Simulation summary

## BaPbZr2O6 in Cm
LDA results
mean electron mass: 0.62 electron masses

## LaYAl2O6 in I-42m, -3% (001) biaxial strain
optB86b-vdW results
mean electron mass: 0.65 electron masses

## Hf2S3Se in P3m1
LDA results
mean electron mass: 0.51 electron masses

## CuAlSn2P4 in I-4
GGA-PBE results
remark: doubtful
mean electron mass: 0.09 electron masses

## Pb3ZrHf2O9 in Cmmm
GGA-PBEsol results
remark: doubtful
mean electron mass: 0.27 electron masses

## cubic CsSnBr3 in Pm-3m
WC results
mean electron mass: 0.12 electron masses

## Sn3GeS8, 2D slab, uniaxial Δa/a_0 = +2%, with a the shortest lattice vector
r²SCAN results
mean electron mass: 0.41 electron masses

## CSiO4 in P-6m2
r²SCAN results
mean electron mass: 0.65 electron masses